compound & symmetry & system & theory & E_vac − EF [eV] \\
\hline
Zr2CoSi2(0 1 0) surface & C2/m, No. 12 & 3.8 Å thick film & PBEsol & 4.25 \\